First-principles data

| crystal | symmetry | method | result |
|---|---|---|---|
| LaAsO4 | I41/amd | a learned potential, quasi-harmonic to first order, on a structure that the potential relaxed and DFT didn't | MLIP-predicted CLTE at T = 300 K, averaged over the three axes 2.9 ppm/°C; average coefficient of linear thermal expansion between 300 and 1000 K from a machine-learned interatomic potential 3.7 ppm/°C; Grüneisen parameter γ at 300 K (MLIP) 0.49; (∂P/∂T)_V at 300 K from a machine-learned interatomic potential 1.03 MPa/K; axial thermal expansivity along a at T = 300 K using a machine-learned force field 1.4 ppm/°C; b-axis CTE at 300 K (ML potential) 1.4 ppm/°C |
| SrRh2O4 | Pnma | a learned potential, quasi-harmonic to first order, on a structure that the potential relaxed and DFT didn't | MLIP-predicted CLTE at T = 300 K, averaged over the three axes 6.5 ppm/°C; average coefficient of linear thermal expansion between 300 and 1000 K from a machine-learned interatomic potential 8.0 ppm/°C; Grüneisen parameter γ at 300 K (MLIP) 1.37; (∂P/∂T)_V at 300 K from a machine-learned interatomic potential 3.75 MPa/K; axial thermal expansivity along a at T = 300 K using a machine-learned force field 10.0 ppm/°C; b-axis CTE at 300 K (ML potential) 4.0 ppm/°C |
| Cu2Hg | Fd-3m | a learned potential, quasi-harmonic to first order, on a structure that the potential relaxed and DFT didn't | MLIP-predicted CLTE at T = 300 K, averaged over the three axes 22.5 ppm/°C; Grüneisen parameter γ at 300 K (MLIP) 2.70; (∂P/∂T)_V at 300 K from a machine-learned interatomic potential 7.42 MPa/K; axial thermal expansivity along a at T = 300 K using a machine-learned force field 22.5 ppm/°C; b-axis CTE at 300 K (ML potential) 22.5 ppm/°C; MLIP-predicted c-axis CTE at 300 K 22.5 ppm/°C |
| YPtAsO6 | P312 | a learned potential, quasi-harmonic to first order, on a structure that the potential relaxed and DFT didn't | MLIP-predicted CLTE at T = 300 K, averaged over the three axes 3.4 ppm/°C; average coefficient of linear thermal expansion between 300 and 1000 K from a machine-learned interatomic potential 4.7 ppm/°C; Grüneisen parameter γ at 300 K (MLIP) 0.72; (∂P/∂T)_V at 300 K from a machine-learned interatomic potential 1.78 MPa/K; axial thermal expansivity along a at T = 300 K using a machine-learned force field 3.1 ppm/°C; b-axis CTE at 300 K (ML potential) 3.1 ppm/°C |
| cubic MgNi2In | Fm-3m | a learned potential, quasi-harmonic to first order, on a structure that the potential relaxed and DFT didn't | MLIP-predicted CLTE at T = 300 K, averaged over the three axes 15.3 ppm/°C; average coefficient of linear thermal expansion between 300 and 1000 K from a machine-learned interatomic potential 16.0 ppm/°C; Grüneisen parameter γ at 300 K (MLIP) 1.92; (∂P/∂T)_V at 300 K from a machine-learned interatomic potential 5.16 MPa/K; axial thermal expansivity along a at T = 300 K using a machine-learned force field 15.3 ppm/°C; b-axis CTE at 300 K (ML potential) 15.3 ppm/°C |
| orthorhombic CuZn10Mn13Te24 | C222 | a learned potential, quasi-harmonic to first order, on a structure that the potential relaxed and DFT didn't | MLIP-predicted CLTE at T = 300 K, averaged over the three axes 5.6 ppm/°C; average coefficient of linear thermal expansion between 300 and 1000 K from a machine-learned interatomic potential 6.0 ppm/°C; Grüneisen parameter γ at 300 K (MLIP) 0.58; (∂P/∂T)_V at 300 K from a machine-learned interatomic potential 0.76 MPa/K; axial thermal expansivity along a at T = 300 K using a machine-learned force field 4.1 ppm/°C; b-axis CTE at 300 K (ML potential) 6.2 ppm/°C |
| monoclinic Sc2SnS5 | C2/m | a learned potential, quasi-harmonic to first order, on a structure that the potential relaxed and DFT didn't | MLIP-predicted CLTE at T = 300 K, averaged over the three axes 13.0 ppm/°C; average coefficient of linear thermal expansion between 300 and 1000 K from a machine-learned interatomic potential 13.7 ppm/°C; Grüneisen parameter γ at 300 K (MLIP) 1.06; (∂P/∂T)_V at 300 K from a machine-learned interatomic potential 1.79 MPa/K |
| YWN3 | C2/c | a learned potential, quasi-harmonic to first order, on a structure that the potential relaxed and DFT didn't | MLIP-predicted CLTE at T = 300 K, averaged over the three axes 2.8 ppm/°C; average coefficient of linear thermal expansion between 300 and 1000 K from a machine-learned interatomic potential 3.9 ppm/°C; Grüneisen parameter γ at 300 K (MLIP) 0.17; (∂P/∂T)_V at 300 K from a machine-learned interatomic potential 0.35 MPa/K |
| trigonal ScAl3Se6 | P-31c | a learned potential, quasi-harmonic to first order, on a structure that the potential relaxed and DFT didn't | MLIP-predicted CLTE at T = 300 K, averaged over the three axes 11.8 ppm/°C; average coefficient of linear thermal expansion between 300 and 1000 K from a machine-learned interatomic potential 12.3 ppm/°C; Grüneisen parameter γ at 300 K (MLIP) 0.41; (∂P/∂T)_V at 300 K from a machine-learned interatomic potential 0.48 MPa/K; axial thermal expansivity along a at T = 300 K using a machine-learned force field 15.3 ppm/°C; b-axis CTE at 300 K (ML potential) 15.3 ppm/°C |